BEEF-vdW run on SrZnGa2 (space group Cmcm), (110) surface plane, 8.5 Å film finished: density of states N(E) averaged over approximately E_F ± 0.2 eV = 0.387 states/eV per atom
TASK run on NbIr8 (space group I4/mmm), (110) surface plane, 11.6 Å film finished: density of states N(E) averaged over approximately E_F ± 0.2 eV = 1.012 states/eV per atom
vdW-DF3-opt2 run on NbCu2 (space group I4/mmm), (100) surface, 8.1 Å film finished: density of states N(E) averaged over approximately E_F ± 0.2 eV = 0.792 states/eV per atom
TM run on Sc3BiTe2 (space group I4/mmm), (110) surface, 11.7 Å film finished: density of states N(E) averaged over approximately E_F ± 0.2 eV = 0.673 states/eV per atom
DFT (r2SCAN) run on PtIn2 (space group I4/mcm) finished: density of states N(E) averaged over approximately E_F ± 0.2 eV = 0.374 states/eV per atom
hybrid DFT (HSE06) run on BaMgCu2 (space group P63/mmc), (11-20) surface, 9.0 Å film finished: density of states N(E) averaged over approximately E_F ± 0.2 eV = 0.442 states/eV per atom
DFT-PBEsol run on NbRhAl2 (space group P4/mmm) finished: density of states N(E) averaged over approximately E_F ± 0.2 eV = 0.389 states/eV per atom, Fermi velocity averaged over the Fermi surface = 4.808 10⁵ m/s, G_VRH = 87.79 GPa, polycrystalline Young's modulus (Hill) = 225.9 GPa, elastic modulus C11 = 300.9 GPa, elastic modulus C12 = 107.0 GPa
HSEsol+SOC run on LaIrSbO (space group P4/nmm), (100) surface plane, 12.6 Å film finished: density of states N(E) averaged over approximately E_F ± 0.2 eV = 0.158 states/eV per atom
r2SCAN+rVV10 run on IrAl3 (space group P63/mmc), (0001) surface plane, 3.9 Å film finished: density of states N(E) averaged over approximately E_F ± 0.2 eV = 1.448 states/eV per atom
DFT (r2SCAN) run on Y2RhSi2 (space group C2/m), (010) surface plane, 6.3 Å film finished: density of states N(E) averaged over approximately E_F ± 0.2 eV = 0.750 states/eV per atom
hybrid DFT (HSE06) run on LaPdGeP (space group P4/nmm), (100) surface plane, 6.2 Å film finished: density of states N(E) averaged over approximately E_F ± 0.2 eV = 0.428 states/eV per atom
HSE12s run on Zr2O (space group P42/mnm) finished: density of states N(E) averaged over approximately E_F ± 0.2 eV = 0.398 states/eV per atom
DFT (LDA) run on OsTlOCl4 (space group C2/m) finished: density of states N(E) averaged over approximately E_F ± 0.2 eV = 0.431 states/eV per atom
HSEsol run on HfPtNiZn (space group I-4m2), (100) surface plane, 7.9 Å film finished: density of states N(E) averaged over approximately E_F ± 0.2 eV = 0.521 states/eV per atom
HISS run on Hf3RhCo2Al3, thin film exposing the (10-10) face, about 12 Å thick (on the ordered crystal's own axes) finished: density of states N(E) averaged over approximately E_F ± 0.2 eV = 0.528 states/eV per atom
DFT-PBEsol run on Sc2Pd2Ga (space group Immm) finished: density of states N(E) averaged over approximately E_F ± 0.2 eV = 0.670 states/eV per atom, G_VRH = 29.21 GPa, polycrystalline Young's modulus (Hill) = 81.05 GPa, Poisson's ratio (Hill) = 0.387, polycrystalline longitudinal sound velocity = 4.766 km/s, transverse elastic wave velocity in the polycrystal = 2.045 km/s